Calculations on a Ga atom (bonded to 4 O; 2.84 Å from the defect) at interstitial H (charge -1; as H on metal; nearest metals Ga at 1.6 Å, Zn at 1.8 Å, Ga at 2.8 Å, Ga at 2.9 Å and Ga at 3.0 Å) in amorphous indium gallium zinc oxide with an atomic ratio of In:Ga:Zn = 1:4:1 with r²SCAN (remark: such values missed their lab check; a learned potential made the glass; usually not the lowest form at this charge) yield a quadrupole coupling C_Q of ⁷¹Ga of -22.7 MHz and a field-gradient asymmetry η of 0.87.

With RPBE, we obtain for substitutional Ru (for Al) at the NiAl/wurtzite-AlN (110)/(000-1) coincidence interface, AlN N-terminated (one solute atom per 0.93 nm², matched at 8:11 surface cells, rotated by 12.4°, AlN strained by 3.7% and -2.7%) (remark: not checked against measurements; an idealized interface, with no sites tried inside the AlN) a segregation energy from a substitutional site in bulk NiAl (negative if bound) (most stable site) of -0.67 eV.

Calculations on the aqueous oxidation of the Si-H bond of Si-H on the dimer of a nine-atom cage cut from Si(100) and capped with H (a cluster model of silicon) by H2O2 (3 further explicit waters, etchant at 1 mol/L, an alternative to the lowest path found, one-step oxidation) with LC-ωPBE-D3(BJ)/SMD//B3LYP-D4 (remark: this method missed its lab check) yield a Gibbs energy barrier at 25 °C (largest rise from the reactants or any minimum reached first) of 164.7 kJ/mol.

With r²SCAN+rVV10, we obtain for one Ar atom on free-standing graphene with a trivacancy (remark: r2SCAN+rVV10 missed its lab check on the few such cases measured) an energy relative to the free gas (at the transition state for passing through) of 4.71 eV and an adsorption energy (in its physisorption well, negative if bound) of -0.115 eV.